Relaxed structures from a DFT study of As on Ga's site at the perfect screw dislocation in GaP (F-43m)

They can include metastable forms and reference structures, such as a clean host or a free molecule. Learned potentials proposed many of the starting structures, and made any amorphous part.

The defect in the dipole's cell (AsGa287P288, charge -1, net moment 1 μB), relaxed in r2SCAN:
576
Lattice="20.4179 -18.8984 1.9269 19.8643 18.8984 -1.9277 0 0 15.4207" pbc="T T T"
Ga 28.947 9.835 -0.945
P 13.308 8.991 -0.704
P 26.705 9.102 -0.738
P 24.483 5.943 -0.552
Ga 13.305 6.632 -0.639
Ga 15.534 9.792 -0.564
Ga 24.452 13.028 -0.575
P 17.797 5.887 -0.478
Ga 20.021 6.694 -0.468
P 20.01 9.055 -0.506
Ga 22.236 9.86 -0.55
P 15.53 12.151 -0.524
P 22.226 12.223 -0.486
Ga 17.75 12.959 -0.446
Ga 17.826 3.529 -0.338
P 17.727 15.317 -0.298
Ga 19.937 16.135 -0.277
P 13.637 -0.485 0.048
Ga 15.789 0.366 -0.038
Ga 39.14 0.383 0.039
P 19.867 18.491 -0.019
Ga 5.564 0.459 0.102
P 24.703 -3.502 0.379
Ga 13.574 -2.841 0.37
P 5.475 2.807 0.374
Ga 34.592 3.471 0.399
Ga 26.935 -2.694 0.479
P 32.373 2.638 0.535
Ga 7.699 3.561 0.612
Ga 11.349 -6.053 0.741
P 11.392 -3.734 0.662
P 7.701 5.932 0.715
P 29.218 -6.663 0.824
Ga 30.09 6.679 0.854
P 30.085 9.043 0.934
Ga 9.932 6.681 1.032
P 9.938 9.047 0.956
P 9.089 -6.701 1.069
P 27.834 5.998 1.139
Ga 31.428 -5.862 1.171
Ga 27.827 3.667 1.168
Ga 12.175 9.804 1.173
Ga 25.592 9.874 1.235
P 31.38 -3.467 1.289
P 12.236 2.681 1.298
P 14.438 5.859 1.33
P 25.591 12.243 1.308
Ga 16.664 6.658 1.426
Ga 23.368 6.722 1.387
P 16.657 9.019 1.379
P 23.361 9.085 1.362
Ga 18.881 9.824 1.423
Ga 14.398 12.949 1.387
P 4.556 -3.505 1.521
Ga 33.633 -2.792 1.547
Ga 6.766 -2.665 1.453
P 10.3 -0.553 1.505
P 25.636 2.79 1.501
Ga 14.452 3.497 1.473
P 21.142 5.917 1.467
P 18.87 12.185 1.475
Ga 21.091 12.992 1.465
P 18.948 2.741 1.624
Ga 21.166 3.555 1.605
P 21.058 15.351 1.621
Ga 12.438 0.355 1.848
P 33.465 -0.451 1.899
P 23.438 -0.37 1.918
Ga 2.194 0.42 1.931
Ga 19.026 0.387 1.904
Ga 25.65 0.418 1.873
P 16.819 -0.434 1.953
P 6.686 -0.326 2.009
Ga 35.72 0.35 1.959
P 19.222 -16.157 2.208
Ga 21.436 -15.338 2.222
P 21.338 -3.542 2.206
Ga 16.884 -2.791 2.192
P 14.67 -3.605 2.316
Ga 23.556 -2.717 2.251
As 29.184 0.517 2.329
P 35.714 2.704 2.294
Ga 4.36 3.588 2.313
P 21.416 -12.977 2.353
Ga 16.937 -12.25 2.394
Ga 23.638 -12.168 2.426
P 16.932 -9.885 2.445
Ga 19.157 -9.076 2.399
P 19.147 -6.714 2.351
Ga 14.682 -5.965 2.444
Ga 21.37 -5.901 2.358
P 14.712 -13.056 2.483
P 23.637 -9.805 2.455
P 25.867 -6.628 2.515
P 28.127 -3.451 2.532
Ga 10.195 -2.803 2.5
Ga 12.459 -9.112 2.649
Ga 25.863 -8.989 2.585
P 8.824 2.887 2.625
Ga 31.26 3.464 2.585
P 12.46 -6.755 2.666
Ga 28.105 -5.822 2.692
P 31.225 5.844 2.708
Ga 8.743 0.566 2.899
Ga 28.952 9.839 2.914
P 29.023 2.746 2.95
P 11.078 5.875 3.026
P 32.593 -6.737 3.088
Ga 7.964 -5.868 3.058
Ga 11.076 3.503 3.123
Ga 26.721 6.707 3.127
P 13.298 9.023 3.147
P 26.717 9.075 3.131
P 7.986 -3.49 3.221
Ga 13.306 6.657 3.215
Ga 30.307 -2.608 3.296
P 24.488 5.937 3.305
P 20.005 9.049 3.348
Ga 15.528 9.805 3.288
Ga 22.231 9.854 3.306
P 15.519 12.165 3.326
Ga 24.448 13.02 3.274
Ga 24.513 3.574 3.425
P 17.788 5.877 3.375
Ga 20.013 6.687 3.386
P 22.223 12.216 3.366
Ga 17.741 12.968 3.409
P 34.798 -3.593 3.451
Ga 3.406 -2.727 3.507
P 15.587 2.702 3.458
P 22.291 2.772 3.547
Ga 17.811 3.515 3.517
Ga 37.011 -2.788 3.567
P 17.713 15.328 3.554
Ga 19.926 16.143 3.58
P 3.266 -0.38 3.838
P 20.149 -0.407 3.848
P 36.95 -0.432 3.811
P 26.894 -0.285 3.777
Ga 15.626 0.356 3.821
Ga 22.348 0.414 3.82
P 19.846 18.498 3.843
P 13.379 -0.46 3.921
Ga 5.445 0.427 3.921
Ga 39.155 0.386 3.855
Ga 32.409 0.297 3.992
P 22.564 -16.123 4.125
P 18.006 -3.582 4.132
Ga 20.219 -2.762 4.105
Ga 18.074 -15.386 4.163
P 24.699 -3.494 4.234
Ga 13.521 -2.811 4.224
P 5.486 2.799 4.23
P 18.062 -13.022 4.302
Ga 20.285 -12.209 4.288
P 20.281 -9.846 4.329
P 22.5 -6.672 4.309
Ga 18.028 -5.942 4.273
Ga 26.908 -2.608 4.296
Ga 34.575 3.479 4.287
P 24.76 -12.951 4.359
Ga 15.811 -9.113 4.389
Ga 22.507 -9.034 4.366
P 15.808 -6.752 4.357
Ga 24.727 -5.854 4.399
P 30.217 -0.426 4.441
Ga 13.59 -12.279 4.458
Ga 26.984 -12.158 4.531
P 13.589 -9.919 4.527
P 26.986 -9.8 4.535
P 11.276 -3.513 4.499
P 32.363 2.664 4.454
Ga 7.689 3.676 4.507
Ga 11.298 -5.91 4.591
P 7.684 6.007 4.583
P 29.231 -6.681 4.675
Ga 30.078 6.629 4.701
Ga 29.222 -9.04 4.756
P 30.076 9.006 4.781
P 9.941 9.056 4.812
P 9.08 -6.686 4.931
Ga 9.937 6.693 4.886
Ga 31.486 -6 5.005
P 27.866 5.807 4.971
P 31.516 -3.682 5.09
Ga 27.86 3.383 5.07
Ga 12.178 9.803 5.056
Ga 25.583 9.873 5.08
P 12.222 2.632 5.182
P 14.43 5.842 5.181
Ga 23.362 6.712 5.24
P 16.653 9.016 5.227
P 23.356 9.077 5.216
P 25.576 12.234 5.162
Ga 6.784 -2.702 5.281
Ga 14.444 3.472 5.335
P 21.137 5.915 5.32
Ga 16.658 6.652 5.279
Ga 18.879 9.824 5.274
P 18.871 12.187 5.323
Ga 14.403 12.935 5.257
Ga 21.094 12.997 5.316
P 4.561 -3.518 5.369
Ga 33.699 -2.82 5.407
P 25.604 2.757 5.36
Ga 8.713 0.524 5.516
P 18.946 2.739 5.473
Ga 21.164 3.554 5.453
P 21.067 15.358 5.467
Ga 25.686 0.397 5.643
P 33.748 -0.473 5.746
P 16.815 -0.443 5.747
Ga 19.013 0.383 5.723
P 6.576 -0.375 5.795
P 23.457 -0.377 5.781
Ga 2.188 0.421 5.814
Ga 35.9 0.356 5.799
Ga 12.347 0.318 5.915
Ga 16.873 -2.798 6.031
P 19.22 -16.158 6.054
Ga 21.434 -15.343 6.069
P 14.661 -3.617 6.139
P 21.338 -3.545 6.069
Ga 23.555 -2.721 6.105
P 35.752 2.703 6.146
P 21.416 -12.982 6.205
P 19.146 -6.714 6.212
Ga 21.37 -5.903 6.215
Ga 4.356 3.587 6.152
Ga 16.934 -12.247 6.254
Ga 23.639 -12.172 6.281
P 16.932 -9.883 6.306
P 23.633 -9.812 6.308
Ga 19.156 -9.075 6.257
Ga 14.675 -5.978 6.284
P 14.712 -13.051 6.355
Ga 25.862 -9.015 6.435
P 25.858 -6.655 6.363
P 28.107 -3.501 6.358
P 8.819 2.763 6.415
Ga 12.447 -9.13 6.471
P 12.447 -6.766 6.461
Ga 28.091 -5.857 6.534
Ga 31.187 3.466 6.497
Ga 10.192 -2.897 6.567
P 31.207 5.846 6.581
P 30.539 -0.609 6.812
Ga 28.945 9.817 6.758
Ga 7.943 -5.883 6.923
P 10.286 -0.572 6.91
P 11.064 5.869 6.876
Ga 26.723 6.681 6.917
P 32.594 -6.741 6.993
Ga 30.362 -2.91 6.962
P 28.976 2.691 7.016
Ga 11.037 3.503 6.952
P 13.308 8.988 7.002
P 26.713 9.052 6.952
P 7.945 -3.518 7.106
Ga 13.305 6.63 7.069
Ga 15.533 9.788 7.145
Ga 24.449 13.031 7.129
P 17.793 5.888 7.229
P 24.488 5.924 7.15
Ga 20.016 6.695 7.239
P 20.006 9.056 7.202
Ga 22.232 9.861 7.157
P 15.532 12.147 7.183
P 22.222 12.224 7.221
P 34.811 -3.608 7.334
P 15.61 2.709 7.318
Ga 24.504 3.561 7.29
Ga 17.751 12.958 7.264
Ga 37.017 -2.792 7.438
Ga 3.418 -2.717 7.354
P 22.277 2.77 7.4
Ga 17.822 3.53 7.369
P 17.732 15.316 7.41
Ga 19.941 16.137 7.433
P 3.346 -0.367 7.697
P 20.105 -0.405 7.698
P 26.732 -0.386 7.671
P 36.964 -0.438 7.718
Ga 32.531 0.278 7.679
Ga 15.785 0.365 7.669
Ga 22.313 0.413 7.655
Ga 39.156 0.385 7.738
P 19.872 18.492 7.689
P 13.634 -0.487 7.756
Ga 5.562 0.459 7.811
P 22.558 -16.12 7.982
Ga 18.094 -15.374 8.018
P 17.986 -3.577 7.985
Ga 20.202 -2.76 7.956
Ga 28.887 0.462 8.025
Ga 20.293 -12.206 8.141
Ga 18.017 -5.938 8.127
P 24.7 -3.517 8.09
Ga 13.571 -2.845 8.079
P 5.474 2.807 8.083
Ga 34.587 3.469 8.127
P 18.073 -13.015 8.156
P 24.761 -12.95 8.217
P 20.284 -9.846 8.183
Ga 15.8 -9.108 8.246
Ga 22.509 -9.038 8.221
P 15.793 -6.744 8.213
P 22.499 -6.679 8.165
Ga 26.93 -2.704 8.177
Ga 13.573 -12.265 8.319
Ga 24.727 -5.872 8.252
P 32.378 2.628 8.289
Ga 7.698 3.558 8.322
Ga 26.98 -12.143 8.415
P 13.569 -9.893 8.385
P 26.986 -9.789 8.404
Ga 11.345 -6.061 8.45
P 11.389 -3.74 8.371
P 7.7 5.928 8.425
P 29.228 -6.675 8.532
Ga 29.227 -9.04 8.617
Ga 30.082 6.674 8.561
P 30.082 9.04 8.643
Ga 9.932 6.674 8.744
P 9.939 9.038 8.668
P 9.086 -6.715 8.775
P 27.83 5.982 8.844
Ga 31.459 -5.936 8.893
Ga 27.839 3.645 8.898
Ga 12.183 9.774 8.895
Ga 25.593 9.868 8.917
P 31.451 -3.568 8.999
P 12.235 2.68 9.008
P 14.436 5.859 9.041
P 25.591 12.239 9.003
Ga 16.663 6.657 9.137
Ga 23.368 6.719 9.085
P 16.656 9.018 9.09
P 23.361 9.082 9.064
Ga 18.88 9.824 9.133
Ga 14.411 12.924 9.105
P 4.552 -3.502 9.229
Ga 6.764 -2.665 9.162
P 10.299 -0.554 9.214
P 25.63 2.785 9.215
Ga 14.451 3.496 9.183
P 21.14 5.917 9.172
P 18.869 12.184 9.186
Ga 21.09 12.992 9.175
Ga 33.681 -2.824 9.266
P 18.942 2.741 9.331
Ga 21.158 3.556 9.308
P 21.057 15.351 9.333
Ga 25.594 0.411 9.534
P 33.608 -0.473 9.617
P 23.403 -0.381 9.625
Ga 2.197 0.421 9.641
Ga 12.437 0.355 9.557
Ga 19.012 0.387 9.612
P 16.809 -0.435 9.662
P 6.683 -0.326 9.718
Ga 35.818 0.354 9.67
P 19.227 -16.156 9.913
Ga 21.439 -15.336 9.929
P 21.332 -3.547 9.915
Ga 16.88 -2.792 9.902
P 14.667 -3.606 10.027
Ga 23.549 -2.727 9.952
P 35.744 2.707 10.003
Ga 4.361 3.588 10.023
P 21.417 -12.976 10.062
Ga 16.937 -12.25 10.105
Ga 23.639 -12.17 10.136
Ga 19.155 -9.077 10.109
P 19.144 -6.716 10.061
Ga 21.367 -5.905 10.066
P 14.713 -13.058 10.2
P 16.931 -9.885 10.156
P 23.637 -9.807 10.165
P 25.866 -6.636 10.224
Ga 14.679 -5.966 10.154
P 28.131 -3.482 10.242
Ga 10.194 -2.804 10.208
Ga 25.863 -8.997 10.295
P 8.823 2.886 10.336
Ga 31.228 3.497 10.318
Ga 12.455 -9.113 10.359
P 12.457 -6.756 10.376
Ga 28.109 -5.854 10.401
P 31.224 5.869 10.426
Ga 8.741 0.564 10.608
Ga 28.867 0.572 10.57
Ga 28.951 9.853 10.617
P 11.078 5.872 10.739
P 32.61 -6.775 10.819
Ga 7.963 -5.87 10.761
P 28.967 2.899 10.798
Ga 11.076 3.501 10.835
Ga 26.701 6.753 10.806
P 26.709 9.108 10.825
P 7.985 -3.491 10.928
Ga 13.308 6.649 10.933
P 13.301 9.013 10.872
Ga 30.351 -2.809 10.952
P 24.483 5.947 11.008
Ga 15.531 9.796 11.005
Ga 22.234 9.853 11.011
P 15.524 12.156 11.048
Ga 24.451 13.017 10.977
Ga 24.497 3.584 11.123
P 17.789 5.877 11.086
Ga 20.015 6.687 11.094
P 20.007 9.049 11.057
P 22.225 12.215 11.074
Ga 17.745 12.963 11.125
P 34.822 -3.619 11.172
Ga 3.405 -2.726 11.217
P 15.586 2.703 11.17
Ga 17.811 3.516 11.227
Ga 37.03 -2.797 11.284
P 22.28 2.778 11.252
P 17.716 15.323 11.277
Ga 19.928 16.141 11.296
P 36.986 -0.44 11.54
P 26.817 -0.321 11.469
Ga 15.625 0.357 11.533
Ga 22.324 0.422 11.523
P 13.378 -0.458 11.632
P 3.263 -0.379 11.551
P 20.135 -0.407 11.556
Ga 32.606 0.346 11.635
Ga 5.443 0.427 11.633
Ga 39.182 0.385 11.576
P 19.849 18.496 11.569
P 22.566 -16.122 11.835
P 18.005 -3.581 11.842
Ga 20.217 -2.761 11.814
Ga 18.096 -15.378 11.872
P 24.696 -3.495 11.941
Ga 13.522 -2.808 11.934
P 30.46 -0.559 11.902
P 5.486 2.799 11.941
P 18.071 -13.016 12.012
Ga 20.292 -12.204 11.998
P 20.284 -9.842 12.038
P 22.5 -6.67 12.019
Ga 18.029 -5.94 11.983
Ga 26.914 -2.658 12.013
Ga 34.607 3.495 11.987
P 24.76 -12.951 12.07
Ga 15.814 -9.108 12.099
Ga 22.509 -9.032 12.076
P 15.809 -6.748 12.067
Ga 24.728 -5.857 12.107
P 32.391 2.681 12.145
Ga 13.592 -12.267 12.167
Ga 26.984 -12.161 12.242
P 13.592 -9.909 12.239
P 26.985 -9.804 12.247
P 11.276 -3.509 12.208
Ga 7.688 3.676 12.218
Ga 11.298 -5.904 12.299
P 7.684 6.006 12.294
P 29.231 -6.695 12.39
Ga 30.077 6.68 12.407
Ga 29.222 -9.054 12.469
P 30.081 9.045 12.492
P 9.94 9.054 12.527
P 9.08 -6.676 12.638
Ga 9.937 6.691 12.599
Ga 31.49 -6.043 12.73
Ga 27.809 3.631 12.743
P 27.827 5.981 12.7
P 31.528 -3.724 12.817
Ga 12.176 9.803 12.777
Ga 25.58 9.885 12.789
P 12.223 2.633 12.894
P 14.433 5.84 12.897
Ga 23.363 6.719 12.948
P 16.657 9.013 12.943
P 23.356 9.082 12.925
P 25.576 12.243 12.872
Ga 6.785 -2.702 12.99
Ga 14.446 3.471 13.049
P 21.139 5.918 13.03
Ga 16.661 6.65 12.992
Ga 18.883 9.821 12.987
P 18.876 12.183 13.038
Ga 14.399 12.935 12.973
Ga 21.099 12.994 13.028
P 4.562 -3.52 13.076
Ga 33.713 -2.845 13.111
P 25.609 2.814 13.061
Ga 8.713 0.524 13.227
P 18.947 2.741 13.185
Ga 21.164 3.558 13.164
P 21.071 15.355 13.181
Ga 25.662 0.458 13.344
Ga 19.015 0.386 13.438
P 33.769 -0.491 13.458
P 6.577 -0.375 13.506
P 16.817 -0.439 13.459
P 23.454 -0.362 13.469
Ga 2.191 0.42 13.533
Ga 35.924 0.355 13.52
Ga 12.348 0.32 13.628
Ga 16.876 -2.793 13.743
P 19.233 -16.158 13.765
Ga 21.443 -15.341 13.781
P 14.664 -3.61 13.85
P 21.344 -3.536 13.777
Ga 23.561 -2.711 13.815
P 35.764 2.703 13.849
P 21.42 -12.98 13.916
P 19.151 -6.708 13.921
Ga 21.375 -5.896 13.926
Ga 4.357 3.588 13.865
Ga 16.945 -12.239 13.963
Ga 23.641 -12.17 13.992
P 16.937 -9.876 14.016
P 23.633 -9.811 14.019
Ga 19.161 -9.07 13.967
Ga 14.68 -5.969 13.994
P 14.722 -13.039 14.062
Ga 25.862 -9.015 14.146
P 25.854 -6.654 14.074
P 28.086 -3.508 14.066
P 8.819 2.764 14.126
Ga 12.455 -9.11 14.18
P 12.452 -6.75 14.171
Ga 28.087 -5.869 14.247
P 30.429 -0.548 14.192
Ga 31.21 3.515 14.171
Ga 10.194 -2.895 14.278
P 31.214 5.882 14.276
Ga 7.944 -5.877 14.633
Ga 30.327 -2.873 14.619
P 10.287 -0.57 14.621
P 28.945 2.883 14.617
P 11.065 5.87 14.588
P 32.587 -6.738 14.725
Ga 11.037 3.503 14.663
Ga 26.7 6.75 14.662
P 7.947 -3.514 14.816
P 15.614 2.709 15.031
Ga 24.502 3.58 15.004
P 34.796 -3.608 15.058
Ga 3.421 -2.721 15.066
P 22.282 2.776 15.111
Ga 37.006 -2.793 15.154
P 26.682 -0.372 15.342
Ga 32.463 0.31 15.301
Ga 28.766 0.66 15.293
P 3.349 -0.37 15.412
P 20.123 -0.399 15.408
Ga 22.336 0.42 15.372
P 36.941 -0.44 15.453
P 22.559 -16.121 15.696
Ga 18.106 -15.372 15.726
P 17.993 -3.572 15.695
Ga 20.209 -2.755 15.668
Ga 18.022 -5.933 15.838
P 18.076 -13.013 15.866
P 24.762 -12.949 15.929
Ga 20.296 -12.203 15.852
P 20.287 -9.842 15.894
Ga 22.511 -9.033 15.933
P 15.798 -6.737 15.923
P 22.502 -6.673 15.876
Ga 13.584 -12.246 16.023
Ga 15.807 -9.1 15.956
Ga 24.729 -5.862 15.965
Ga 26.981 -12.14 16.126
P 13.575 -9.879 16.092
P 26.986 -9.784 16.116
Ga 29.227 -9.031 16.329
